Calculated properties

With r2SCAN+D3(BJ), we obtain for triclinic C4H10O in P1, No. 1 (at 1.5 GPa) a lowest ω_opt(Γ) (< 0 if imaginary) of 75.09 cm^-1.

With DFT-PBEsol, we obtain for α-lithium nitride (-2% biaxial strain in the (0001) plane) a lowest ω_opt(Γ) (< 0 if imaginary) of -120.5 cm^-1, a ⟨ε∞⟩ of 5.958 and a n_avg (long-wavelength limit, mean over directions) of 2.441. In experiments on unstrained Li3N (P6/mmm), the refractive index is 2.12 (at 589 nm).

Calculations on trigonal SnMnCl6 in P312, No. 149 with DFT-PBEsol (remark: not the ground state) yield a lowest ω_opt(Γ) (< 0 if imaginary) of 75.61 cm^-1.

Calculations on Ni3P2 in P-4m2 with DFT-HSE06 yield a lowest ω_opt(Γ) (< 0 if imaginary) of 99.91 cm^-1.

Calculations on monoclinic CdCu2SiSe2Te2 in C2, No. 5 with SevenNet-0 (machine-learned potential) yield a lowest ω_opt(Γ) (< 0 if imaginary) of 35.30 cm^-1.

Calculations on trigonal Pd2TeSe6 in P-31m, No. 162 with DFT-r2SCAN yield a lowest ω_opt(Γ) (< 0 if imaginary) of 54.44 cm^-1.

With DFT-PBEsol, we obtain for hexagonal Ga2U in P6/mmm, No. 191 (remark: doubtful: the cell's symmetry or starting geometry may have kept it from a lower structure) a lowest ω_opt(Γ) (< 0 if imaginary) of 111.4 cm^-1.

With r2SCAN+D3(BJ), we obtain for C2H3AuClN in P21/m (at 1.5 GPa) a lowest ω_opt(Γ) (< 0 if imaginary) of 27.99 cm^-1.

Calculations on tetragonal ZnCoMn2C in P4/mmm, No. 123 with DFT-PBEsol yield a lowest ω_opt(Γ) (< 0 if imaginary) of 150.8 cm^-1.

Calculations on AuRhSe2 in P63/mmc with SevenNet-0 (machine-learned potential) yield a lowest ω_opt(Γ) (< 0 if imaginary) of 22.02 cm^-1.

Calculations on BAl2N2As in P3m1 with PET-OMAD-S (machine-learned potential) yield a lowest ω_opt(Γ) (< 0 if imaginary) of 66.83 cm^-1.

Calculations on Na4SeO5 in I4 with MACE-MPA-0 (machine-learned potential) yield a lowest ω_opt(Γ) (< 0 if imaginary) of 123.9 cm^-1.

Calculations on orthorhombic ordered Sr0.5Ca0.5SnO3 in Pmn21, No. 31 with rigid-ion Morse (force field) yield a lowest ω_opt(Γ) (< 0 if imaginary) of 96.43 cm^-1.

Calculations on orthorhombic ordered Hf2Fe2AuRhAl0.5In1.5 in Fmm2, No. 42 with PET-OMat-S (machine-learned potential) yield a lowest ω_opt(Γ) (< 0 if imaginary) of 65.64 cm^-1.

Calculations on CaCdGa3 in I-4m2 with DFT-HSE06 yield a lowest ω_opt(Γ) (< 0 if imaginary) of 61.08 cm^-1.

With DFT-HSE06, we obtain for tetragonal Pb3PtBa in I4mm, No. 107 a lowest ω_opt(Γ) (< 0 if imaginary) of 40.83 cm^-1.